Crystal & System & Theory & Remark & ¹¹⁵In quadrupolar coupling constant C_Q [MHz] & EFG asymmetry parameter η \\
\hline
a-InGaZnO$_4$ obtained at a quenching rate of 270 K ps⁻¹ & In atom (neighbours O at 2.05, 2.06, 2.08 and 2.08 Å; nearest metal Zn at 3.00 Å; 2.4 Å from the defect) at an O vacancy (charge +2; the missing O was bonded to 1 In and 2 Zn; nearest metals Zn at 1.9 Å, Zn at 2.3 Å, In at 2.4 Å, Zn at 3.3 Å and In at 3.3 Å) & LAK on r²SCAN geometries & such values missed their lab check, which had only other elements; a learned potential made the glass & 494 & 0.46 \\